Relaxed structures from a DFT study of these cases:
- MoCl5 adsorbed on bare tetragonal W2N(001), of the β-Mo2N type
- the reaction MoCl5 → MoCl4* + Cl* on bare tetragonal W2N(001), of the β-Mo2N type
- the reaction MoCl5 → MoCl3* + Cl* + Cl* (in which further bonds part too) on bare tetragonal W2N(001), of the β-Mo2N type

They can include metastable forms and reference structures, such as a clean host or a free molecule. Learned potentials proposed many of the starting structures, and made any amorphous part.

A slab (Cl5MoN32W64, net moment 1.4 μB), relaxed in r2SCAN+rVV10 with the first 48 atoms held:
102
Lattice="12.1025 0 0 0 12.1025 0 0 0 25" pbc="T T F"
W 3.026 0 6
W 9.077 0 6
W 0 3.026 6
W 6.051 3.026 6
W 3.026 6.051 6
W 9.077 6.051 6
W 0 9.077 6
W 6.051 9.077 6
N 4.538 1.513 6.143
N 10.59 1.513 6.143
N 1.513 4.538 6.143
N 7.564 4.538 6.143
N 4.538 7.564 6.143
N 10.59 7.564 6.143
N 1.513 10.59 6.143
N 7.564 10.59 6.143
W 0 0 6.286
W 6.051 0 6.286
W 3.026 3.026 6.286
W 9.077 3.026 6.286
W 0 6.051 6.286
W 6.051 6.051 6.286
W 3.026 9.077 6.286
W 9.077 9.077 6.286
W 1.513 1.513 7.96
W 7.564 1.513 7.96
W 4.538 4.538 7.96
W 10.59 4.538 7.96
W 1.513 7.564 7.96
W 7.564 7.564 7.96
W 4.538 10.59 7.96
W 10.59 10.59 7.96
N 3.026 0 8.103
N 9.077 0 8.103
N 0 3.026 8.103
N 6.051 3.026 8.103
N 3.026 6.051 8.103
N 9.077 6.051 8.103
N 0 9.077 8.103
N 6.051 9.077 8.103
W 4.538 1.513 8.246
W 10.59 1.513 8.246
W 1.513 4.538 8.246
W 7.564 4.538 8.246
W 4.538 7.564 8.246
W 10.59 7.564 8.246
W 1.513 10.59 8.246
W 7.564 10.59 8.246
W 6.031 0.004 10.021
W 6.073 6.047 10.021
N 1.52 1.52 10.075
N 7.547 1.487 10.077
N 10.583 4.532 10.075
N 4.556 4.565 10.079
W 0.01 6.062 10.13
N 1.52 7.575 10.077
N 7.564 7.554 10.061
W 3.035 9.091 10.15
W 9.068 9.062 10.149
N 4.539 10.602 10.062
N 10.584 10.58 10.077
W 12.093 12.091 10.131
W 3.048 3.047 10.153
W 9.053 3.005 10.154
W 9.102 0.01 10.345
W 0 3.026 10.326
W 6.052 3.027 10.319
W 2.999 6.04 10.346
W 9.103 6.076 10.333
W 6.052 9.078 10.327
W 12.101 9.075 10.346
W 2.999 12.078 10.333
W 4.577 7.538 11.935
W 7.525 10.616 11.937
W 4.592 1.463 12.043
W 10.639 1.5 11.955
W 1.463 4.551 11.956
W 7.51 4.589 12.043
W 10.598 7.552 11.967
W 1.503 10.601 11.965
W 1.481 1.486 12.07
W 7.644 1.713 12.143
W 4.457 4.337 12.144
W 10.621 4.561 12.071
N 6.039 6.104 12.121
W 1.52 7.551 12.078
W 7.642 7.692 12.071
W 4.457 10.461 12.071
W 10.579 10.602 12.078
N 6.062 12.049 12.121
N 2.891 2.979 12.324
N 9.209 3.071 12.326
N 12.097 6.078 12.385
N 2.972 9.03 12.401
N 9.129 9.122 12.401
N 0.003 12.074 12.385
Mo 6.047 3.026 14.222
Cl 4.412 1.219 14.439
Cl 7.684 4.831 14.44
Cl 7.79 1.306 14.51
Cl 4.306 4.747 14.511
Cl 6.044 3.026 16.603

A slab (Cl5MoN32W64, net moment 0.9 μB), relaxed in r2SCAN+rVV10 with the first 48 atoms held:
102
Lattice="12.1025 0 0 0 12.1025 0 0 0 25" pbc="T T F"
W 3.026 0 6
W 9.077 0 6
W 0 3.026 6
W 6.051 3.026 6
W 3.026 6.051 6
W 9.077 6.051 6
W 0 9.077 6
W 6.051 9.077 6
N 4.538 1.513 6.143
N 10.59 1.513 6.143
N 1.513 4.538 6.143
N 7.564 4.538 6.143
N 4.538 7.564 6.143
N 10.59 7.564 6.143
N 1.513 10.59 6.143
N 7.564 10.59 6.143
W 0 0 6.286
W 6.051 0 6.286
W 3.026 3.026 6.286
W 9.077 3.026 6.286
W 0 6.051 6.286
W 6.051 6.051 6.286
W 3.026 9.077 6.286
W 9.077 9.077 6.286
W 1.513 1.513 7.96
W 7.564 1.513 7.96
W 4.538 4.538 7.96
W 10.59 4.538 7.96
W 1.513 7.564 7.96
W 7.564 7.564 7.96
W 4.538 10.59 7.96
W 10.59 10.59 7.96
N 3.026 0 8.103
N 9.077 0 8.103
N 0 3.026 8.103
N 6.051 3.026 8.103
N 3.026 6.051 8.103
N 9.077 6.051 8.103
N 0 9.077 8.103
N 6.051 9.077 8.103
W 4.538 1.513 8.246
W 10.59 1.513 8.246
W 1.513 4.538 8.246
W 7.564 4.538 8.246
W 4.538 7.564 8.246
W 10.59 7.564 8.246
W 1.513 10.59 8.246
W 7.564 10.59 8.246
W 3.015 9.072 10.01
W 9.088 9.081 10.003
W 6.076 12.085 10.041
N 1.517 1.514 10.074
N 7.55 1.491 10.062
W 2.999 3.034 10.122
N 4.574 4.547 10.072
N 10.575 4.529 10.076
W 0.006 6.067 10.126
W 6.086 6.065 10.136
N 1.522 7.566 10.063
N 7.594 7.608 10.077
N 4.539 10.607 10.113
N 10.595 10.595 10.059
W 12.086 12.094 10.143
W 9.032 2.999 10.167
W 12.092 3.02 10.32
W 3.02 6.04 10.309
W 9.066 6.028 10.335
W 12.1 9.057 10.322
W 6.067 3.033 10.355
W 6.074 9.115 10.375
W 3.036 12.087 10.363
W 9.064 12.091 10.366
W 4.481 7.567 11.927
W 10.599 7.605 11.92
W 1.521 10.573 11.933
W 10.616 1.535 11.968
W 4.462 1.578 11.96
W 1.494 4.56 11.952
W 7.608 4.578 12.002
N 5.995 0.236 12.133
W 1.484 1.514 12.071
W 7.739 1.564 12.143
W 4.446 4.521 12.059
W 10.665 4.526 12.066
W 7.448 7.355 12.111
W 1.455 7.483 12.071
N 9.114 9.002 12.132
W 7.677 10.47 12.129
W 10.695 10.625 12.066
N 2.963 9.05 12.158
W 4.565 10.451 12.228
N 2.901 3.07 12.333
N 5.885 5.975 12.306
N 0.023 0.014 12.383
N 9.171 3.109 12.367
N 12.07 6.052 12.378
Mo 6.129 11.548 13.991
Cl 8.098 6.009 14.145
Cl 4.383 1.306 14.422
Cl 7.644 1.44 14.584
Cl 7.872 10.041 14.617
Cl 4.51 9.914 14.659

A slab (Cl5MoN32W64, net moment 1.4 μB), relaxed in r2SCAN+rVV10 with the first 48 atoms held:
102
Lattice="12.1025 0 0 0 12.1025 0 0 0 25" pbc="T T F"
W 3.026 0 6
W 9.077 0 6
W 0 3.026 6
W 6.051 3.026 6
W 3.026 6.051 6
W 9.077 6.051 6
W 0 9.077 6
W 6.051 9.077 6
N 4.538 1.513 6.143
N 10.59 1.513 6.143
N 1.513 4.538 6.143
N 7.564 4.538 6.143
N 4.538 7.564 6.143
N 10.59 7.564 6.143
N 1.513 10.59 6.143
N 7.564 10.59 6.143
W 0 0 6.286
W 6.051 0 6.286
W 3.026 3.026 6.286
W 9.077 3.026 6.286
W 0 6.051 6.286
W 6.051 6.051 6.286
W 3.026 9.077 6.286
W 9.077 9.077 6.286
W 1.513 1.513 7.96
W 7.564 1.513 7.96
W 4.538 4.538 7.96
W 10.59 4.538 7.96
W 1.513 7.564 7.96
W 7.564 7.564 7.96
W 4.538 10.59 7.96
W 10.59 10.59 7.96
N 3.026 0 8.103
N 9.077 0 8.103
N 0 3.026 8.103
N 6.051 3.026 8.103
N 3.026 6.051 8.103
N 9.077 6.051 8.103
N 0 9.077 8.103
N 6.051 9.077 8.103
W 4.538 1.513 8.246
W 10.59 1.513 8.246
W 1.513 4.538 8.246
W 7.564 4.538 8.246
W 4.538 7.564 8.246
W 10.59 7.564 8.246
W 1.513 10.59 8.246
W 7.564 10.59 8.246
W 6.074 12.079 9.928
W 3.012 3.04 9.958
N 1.534 1.527 10.062
N 7.554 1.496 10.056
N 4.526 4.519 10.061
N 10.584 4.532 10.085
W 12.086 6.067 10.135
N 1.52 7.572 10.085
N 7.554 7.553 10.088
W 9.085 9.068 10.137
N 4.557 10.6 10.057
N 10.602 10.601 10.088
W 0.027 0.025 10.179
W 9.056 3.012 10.165
W 6.027 6.024 10.178
W 3.039 9.097 10.164
W 9.078 0.03 10.344
W 12.086 2.994 10.348
W 6.133 3.118 10.343
W 3.057 6.068 10.346
W 9.069 6.055 10.342
W 6.02 9.075 10.345
W 12.098 9.084 10.341
W 2.936 12.024 10.343
W 4.601 1.452 11.93
W 1.505 4.547 11.9
W 7.543 10.613 11.919
W 10.592 1.518 11.988
N 2.959 3.095 12.026
W 7.601 4.599 11.997
W 4.534 7.561 11.988
W 10.58 7.575 11.959
W 1.453 10.551 11.996
N 6.089 12.063 12.032
W 1.474 1.418 12.147
W 7.597 1.632 12.134
W 4.626 4.577 12.145
W 10.632 4.557 12.081
W 1.492 7.52 12.081
W 7.575 7.627 12.085
W 4.414 10.556 12.134
W 10.525 10.576 12.085
N 9.127 3.083 12.376
N 6.106 6.116 12.391
N 12.077 6.074 12.382
N 2.966 9.023 12.374
N 9.075 9.076 12.387
N 12.035 12.044 12.39
Mo 4.269 1.745 14.357
Cl 6.89 1.783 14.446
Cl 4.254 11.246 14.454
Cl 1.811 1.678 14.56
Cl 4.366 4.216 14.555
Cl 4.659 1.405 16.682

A slab (Cl5MoN32W64, net moment 1.4 μB), relaxed in r2SCAN+rVV10 with the first 48 atoms held:
102
Lattice="12.1025 0 0 0 12.1025 0 0 0 25" pbc="T T F"
W 3.026 0 6
W 9.077 0 6
W 0 3.026 6
W 6.051 3.026 6
W 3.026 6.051 6
W 9.077 6.051 6
W 0 9.077 6
W 6.051 9.077 6
N 4.538 1.513 6.143
N 10.59 1.513 6.143
N 1.513 4.538 6.143
N 7.564 4.538 6.143
N 4.538 7.564 6.143
N 10.59 7.564 6.143
N 1.513 10.59 6.143
N 7.564 10.59 6.143
W 0 0 6.286
W 6.051 0 6.286
W 3.026 3.026 6.286
W 9.077 3.026 6.286
W 0 6.051 6.286
W 6.051 6.051 6.286
W 3.026 9.077 6.286
W 9.077 9.077 6.286
W 1.513 1.513 7.96
W 7.564 1.513 7.96
W 4.538 4.538 7.96
W 10.59 4.538 7.96
W 1.513 7.564 7.96
W 7.564 7.564 7.96
W 4.538 10.59 7.96
W 10.59 10.59 7.96
N 3.026 0 8.103
N 9.077 0 8.103
N 0 3.026 8.103
N 6.051 3.026 8.103
N 3.026 6.051 8.103
N 9.077 6.051 8.103
N 0 9.077 8.103
N 6.051 9.077 8.103
W 4.538 1.513 8.246
W 10.59 1.513 8.246
W 1.513 4.538 8.246
W 7.564 4.538 8.246
W 4.538 7.564 8.246
W 10.59 7.564 8.246
W 1.513 10.59 8.246
W 7.564 10.59 8.246
W 9.052 9.102 9.928
W 0.015 6.037 9.958
W 6.043 0.008 10.137
N 1.506 1.507 10.085
N 7.575 1.525 10.087
W 3.042 3.009 10.136
N 4.545 4.546 10.085
N 10.604 4.559 10.063
N 1.493 7.551 10.062
N 7.574 7.582 10.057
N 4.528 10.58 10.087
N 10.573 10.581 10.056
W 9.102 3.052 10.179
W 6.071 6.064 10.164
W 3 9.052 10.179
W 12.09 12.082 10.165
W 9.106 0 10.343
W 6.058 3.021 10.341
W 12.071 3.008 10.348
W 8.997 5.959 10.342
W 3.043 6.083 10.347
W 6.051 9.046 10.344
W 0.094 9.159 10.343
W 3.029 12.095 10.342
W 1.521 4.53 11.901
W 10.528 7.626 11.923
W 7.587 10.568 11.92
W 4.549 1.503 11.959
W 10.596 1.513 11.988
W 7.526 4.479 11.995
N 0.067 5.983 12.027
W 4.538 7.559 11.988
N 9.038 9.115 12.032
W 1.573 10.627 11.996
W 7.552 1.448 12.084
W 1.533 1.555 12.081
W 4.495 4.518 12.081
W 10.495 4.496 12.147
W 7.533 7.441 12.133
W 1.554 7.654 12.147
W 4.601 10.6 12.084
W 10.709 10.622 12.133
N 0.058 0.05 12.375
N 3.049 3.001 12.383
N 9.018 2.957 12.39
N 5.999 5.992 12.375
N 3.092 9.133 12.392
N 6.05 12.101 12.384
Mo 10.852 7.289 14.344
Cl 8.245 7.269 14.445
Cl 10.882 9.904 14.441
Cl 10.766 4.831 14.558
Cl 1.212 7.381 14.556
Cl 10.494 7.666 16.667

A slab (Cl5MoN32W64, net moment 1.4 μB), relaxed in r2SCAN+rVV10 with the first 48 atoms held:
102
Lattice="12.1025 0 0 0 12.1025 0 0 0 25" pbc="T T F"
W 3.026 0 6
W 9.077 0 6
W 0 3.026 6
W 6.051 3.026 6
W 3.026 6.051 6
W 9.077 6.051 6
W 0 9.077 6
W 6.051 9.077 6
N 4.538 1.513 6.143
N 10.59 1.513 6.143
N 1.513 4.538 6.143
N 7.564 4.538 6.143
N 4.538 7.564 6.143
N 10.59 7.564 6.143
N 1.513 10.59 6.143
N 7.564 10.59 6.143
W 0 0 6.286
W 6.051 0 6.286
W 3.026 3.026 6.286
W 9.077 3.026 6.286
W 0 6.051 6.286
W 6.051 6.051 6.286
W 3.026 9.077 6.286
W 9.077 9.077 6.286
W 1.513 1.513 7.96
W 7.564 1.513 7.96
W 4.538 4.538 7.96
W 10.59 4.538 7.96
W 1.513 7.564 7.96
W 7.564 7.564 7.96
W 4.538 10.59 7.96
W 10.59 10.59 7.96
N 3.026 0 8.103
N 9.077 0 8.103
N 0 3.026 8.103
N 6.051 3.026 8.103
N 3.026 6.051 8.103
N 9.077 6.051 8.103
N 0 9.077 8.103
N 6.051 9.077 8.103
W 4.538 1.513 8.246
W 10.59 1.513 8.246
W 1.513 4.538 8.246
W 7.564 4.538 8.246
W 4.538 7.564 8.246
W 10.59 7.564 8.246
W 1.513 10.59 8.246
W 7.564 10.59 8.246
W 6.027 0.024 9.928
W 9.092 9.061 9.958
N 1.501 1.502 10.087
N 7.545 1.503 10.057
W 3.017 3.035 10.138
N 4.548 4.549 10.088
N 10.581 4.532 10.085
W 0.016 6.036 10.135
N 1.518 7.571 10.085
N 7.577 7.584 10.062
N 4.547 10.607 10.056
N 10.569 10.576 10.063
W 9.063 3.005 10.164
W 6.076 6.078 10.178
W 3.046 9.091 10.164
W 12.077 12.077 10.178
W 9.168 0.08 10.343
W 0.005 3.02 10.341
W 6.082 3.027 10.344
W 3.033 6.048 10.341
W 9.048 6.036 10.347
W 5.971 8.986 10.343
W 0.015 9.106 10.348
W 3.024 12.073 10.343
W 4.56 1.49 11.919
W 10.597 7.556 11.903
W 7.501 10.653 11.925
N 6.012 0.039 12.033
W 10.649 1.552 11.994
W 1.523 4.528 11.96
W 7.569 4.54 11.987
W 4.501 7.504 11.995
N 9.144 9.01 12.027
W 1.511 10.585 11.987
W 1.576 1.525 12.084
W 7.686 1.547 12.133
W 4.528 4.477 12.084
W 10.612 4.581 12.081
W 1.471 7.543 12.081
W 7.474 7.523 12.146
W 4.504 10.471 12.133
W 10.632 10.684 12.146
N 0.067 0.059 12.391
N 3.026 3.027 12.384
N 9.136 3.079 12.375
N 0.025 6.028 12.383
N 5.995 5.986 12.391
N 2.974 9.019 12.375
Cl 7.859 0.837 14.445
Cl 5.214 10.296 14.443
Mo 7.83 10.327 14.35
Cl 7.741 7.866 14.557
Cl 10.29 10.415 14.558
Cl 7.451 10.697 16.67

A slab (Cl5MoN32W64, net moment 0.2 μB), relaxed in r2SCAN+rVV10 with the first 48 atoms held:
102
Lattice="12.1025 0 0 0 12.1025 0 0 0 25" pbc="T T F"
W 3.026 0 6
W 9.077 0 6
W 0 3.026 6
W 6.051 3.026 6
W 3.026 6.051 6
W 9.077 6.051 6
W 0 9.077 6
W 6.051 9.077 6
N 4.538 1.513 6.143
N 10.59 1.513 6.143
N 1.513 4.538 6.143
N 7.564 4.538 6.143
N 4.538 7.564 6.143
N 10.59 7.564 6.143
N 1.513 10.59 6.143
N 7.564 10.59 6.143
W 0 0 6.286
W 6.051 0 6.286
W 3.026 3.026 6.286
W 9.077 3.026 6.286
W 0 6.051 6.286
W 6.051 6.051 6.286
W 3.026 9.077 6.286
W 9.077 9.077 6.286
W 1.513 1.513 7.96
W 7.564 1.513 7.96
W 4.538 4.538 7.96
W 10.59 4.538 7.96
W 1.513 7.564 7.96
W 7.564 7.564 7.96
W 4.538 10.59 7.96
W 10.59 10.59 7.96
N 3.026 0 8.103
N 9.077 0 8.103
N 0 3.026 8.103
N 6.051 3.026 8.103
N 3.026 6.051 8.103
N 9.077 6.051 8.103
N 0 9.077 8.103
N 6.051 9.077 8.103
W 4.538 1.513 8.246
W 10.59 1.513 8.246
W 1.513 4.538 8.246
W 7.564 4.538 8.246
W 4.538 7.564 8.246
W 10.59 7.564 8.246
W 1.513 10.59 8.246
W 7.564 10.59 8.246
W 6.092 6.009 9.924
W 12.089 0.013 10.138
N 1.517 1.523 10.085
N 7.554 1.496 10.085
W 9.084 3.019 10.139
N 4.557 4.548 10.065
N 10.605 4.549 10.084
N 7.553 7.544 10.066
N 1.521 7.577 10.052
W 3.031 9.069 10.085
N 4.524 10.581 10.054
N 10.577 10.584 10.085
W 3.034 3.052 10.159
W 0.033 6.071 10.167
W 9.049 9.071 10.158
W 6.032 12.071 10.169
W 9.067 0.008 10.345
W 6.044 3.045 10.336
W 12.094 3.036 10.344
W 2.95 6.021 10.336
W 9.056 6.057 10.338
W 0 9.077 10.349
W 6.083 9.154 10.337
W 3.027 0.002 10.351
W 7.523 4.58 11.942
W 4.609 7.495 11.887
W 1.476 10.627 11.938
W 4.543 1.532 11.964
W 10.583 1.517 11.965
W 1.454 4.526 11.981
W 10.571 7.558 11.963
W 7.578 10.647 11.983
W 1.491 1.493 12.084
W 7.571 1.598 12.082
W 4.392 4.503 12.122
W 10.508 4.532 12.083
N 6.072 6.03 12.056
W 7.602 7.712 12.122
W 10.614 10.608 12.084
W 1.438 7.5 12.15
N 2.934 9.168 12.246
W 4.607 10.664 12.151
N 12.076 0.028 12.396
N 6.109 0.079 12.366
N 2.962 2.971 12.374
N 9.073 3.032 12.383
N 12.026 5.995 12.367
N 9.134 9.141 12.373
Mo 3.901 8.207 14.136
Cl 3.889 5.462 14.303
Cl 6.644 8.209 14.304
Cl 1.472 7.943 14.54
Cl 4.16 10.635 14.54
Cl 4.304 7.803 16.407

A slab (Cl5MoN32W64, net moment 0.9 μB), relaxed in r2SCAN+rVV10 with the first 48 atoms held:
102
Lattice="12.1025 0 0 0 12.1025 0 0 0 25" pbc="T T F"
W 3.026 0 6
W 9.077 0 6
W 0 3.026 6
W 6.051 3.026 6
W 3.026 6.051 6
W 9.077 6.051 6
W 0 9.077 6
W 6.051 9.077 6
N 4.538 1.513 6.143
N 10.59 1.513 6.143
N 1.513 4.538 6.143
N 7.564 4.538 6.143
N 4.538 7.564 6.143
N 10.59 7.564 6.143
N 1.513 10.59 6.143
N 7.564 10.59 6.143
W 0 0 6.286
W 6.051 0 6.286
W 3.026 3.026 6.286
W 9.077 3.026 6.286
W 0 6.051 6.286
W 6.051 6.051 6.286
W 3.026 9.077 6.286
W 9.077 9.077 6.286
W 1.513 1.513 7.96
W 7.564 1.513 7.96
W 4.538 4.538 7.96
W 10.59 4.538 7.96
W 1.513 7.564 7.96
W 7.564 7.564 7.96
W 4.538 10.59 7.96
W 10.59 10.59 7.96
N 3.026 0 8.103
N 9.077 0 8.103
N 0 3.026 8.103
N 6.051 3.026 8.103
N 3.026 6.051 8.103
N 9.077 6.051 8.103
N 0 9.077 8.103
N 6.051 9.077 8.103
W 4.538 1.513 8.246
W 10.59 1.513 8.246
W 1.513 4.538 8.246
W 7.564 4.538 8.246
W 4.538 7.564 8.246
W 10.59 7.564 8.246
W 1.513 10.59 8.246
W 7.564 10.59 8.246
W 3.037 3.03 10.003
W 9.067 3.02 10.01
W 0.024 6.035 10.039
W 0.034 0.014 10.138
W 6.058 0.015 10.126
N 7.573 1.515 10.063
N 1.542 1.556 10.076
N 4.544 4.543 10.058
N 10.591 4.556 10.112
W 6.034 6.042 10.143
N 1.499 7.544 10.063
N 7.568 7.565 10.074
W 9.05 9.084 10.121
N 4.525 10.58 10.076
N 10.624 10.598 10.071
W 2.98 9.051 10.167
W 6.047 3.004 10.322
W 6.041 9.071 10.32
W 3.015 12.079 10.335
W 9.072 12.091 10.308
W 0.022 3.063 10.375
W 3.013 6.041 10.365
W 9.088 6.037 10.362
W 0.017 9.085 10.355
W 10.533 1.515 11.928
W 4.548 1.554 11.921
W 7.57 4.521 11.931
W 4.565 7.586 11.968
W 10.514 7.629 11.96
W 1.557 10.629 12.003
W 7.545 10.61 11.952
W 1.399 1.303 12.111
W 7.508 1.432 12.071
N 3.062 2.952 12.132
W 1.624 4.42 12.13
W 4.642 4.575 12.065
N 12.051 6.289 12.131
W 1.69 7.615 12.143
W 7.536 7.564 12.07
W 4.614 10.578 12.066
W 10.498 10.573 12.059
N 9.014 2.999 12.158
W 10.615 4.398 12.227
N 8.953 9.121 12.332
N 11.936 12.027 12.308
N 6.02 0.001 12.378
N 6.074 6.066 12.383
N 3.121 9.161 12.367
Mo 0.076 5.498 13.99
Cl 2.048 12.059 14.146
Cl 10.439 7.363 14.423
Cl 1.817 3.99 14.615
Cl 1.592 7.495 14.584
Cl 10.559 3.865 14.658

A slab (Cl5MoN32W64, net moment 0.5 μB), relaxed in r2SCAN+rVV10 with the first 48 atoms held:
102
Lattice="12.1025 0 0 0 12.1025 0 0 0 25" pbc="T T F"
W 3.026 0 6
W 9.077 0 6
W 0 3.026 6
W 6.051 3.026 6
W 3.026 6.051 6
W 9.077 6.051 6
W 0 9.077 6
W 6.051 9.077 6
N 4.538 1.513 6.143
N 10.59 1.513 6.143
N 1.513 4.538 6.143
N 7.564 4.538 6.143
N 4.538 7.564 6.143
N 10.59 7.564 6.143
N 1.513 10.59 6.143
N 7.564 10.59 6.143
W 0 0 6.286
W 6.051 0 6.286
W 3.026 3.026 6.286
W 9.077 3.026 6.286
W 0 6.051 6.286
W 6.051 6.051 6.286
W 3.026 9.077 6.286
W 9.077 9.077 6.286
W 1.513 1.513 7.96
W 7.564 1.513 7.96
W 4.538 4.538 7.96
W 10.59 4.538 7.96
W 1.513 7.564 7.96
W 7.564 7.564 7.96
W 4.538 10.59 7.96
W 10.59 10.59 7.96
N 3.026 0 8.103
N 9.077 0 8.103
N 0 3.026 8.103
N 6.051 3.026 8.103
N 3.026 6.051 8.103
N 9.077 6.051 8.103
N 0 9.077 8.103
N 6.051 9.077 8.103
W 4.538 1.513 8.246
W 10.59 1.513 8.246
W 1.513 4.538 8.246
W 7.564 4.538 8.246
W 4.538 7.564 8.246
W 10.59 7.564 8.246
W 1.513 10.59 8.246
W 7.564 10.59 8.246
W 6.038 12.082 9.943
W 6.018 6.038 9.963
N 4.55 10.599 10.044
N 1.516 1.512 10.059
N 7.548 1.484 10.131
W 3.032 3.063 10.117
N 10.581 4.533 10.074
N 4.527 4.555 10.072
W 0 6.071 10.127
N 7.545 7.527 10.092
N 1.517 7.58 10.079
N 10.583 10.572 10.072
W 0.011 12.097 10.119
W 9.077 2.997 10.163
W 3.032 9.073 10.156
W 9.065 9.056 10.168
W 9.094 0 10.338
W 0.02 3.04 10.321
W 6.056 3.026 10.332
W 9.123 6.124 10.344
W 6.016 9.048 10.323
W 12.082 9.072 10.35
W 2.968 12.042 10.314
W 3.002 6.045 10.355
W 10.661 1.504 11.941
W 4.574 1.434 11.965
W 1.475 4.562 11.972
W 7.549 4.568 11.985
N 6.079 6.06 12.028
W 4.645 7.554 11.989
W 10.593 7.559 11.993
W 4.407 10.489 12.044
W 1.491 10.605 11.976
W 7.561 10.729 11.959
N 5.983 12.048 12.007
W 1.516 1.501 12.057
W 10.63 4.559 12.07
W 1.519 7.539 12.079
W 7.616 7.779 12.125
W 10.597 10.609 12.068
W 7.674 1.693 12.177
W 4.561 4.332 12.194
N 2.905 3.051 12.302
N 9.23 3.052 12.36
N 12.09 6.083 12.39
N 2.953 9.024 12.391
N 9.166 9.158 12.404
N 0.018 12.097 12.372
Mo 5.888 3.14 13.942
Cl 6.093 8.074 14.088
Cl 7.975 12.071 14.073
Cl 4.432 1.249 14.354
Cl 7.618 4.76 14.373
Cl 5.403 3.56 16.195
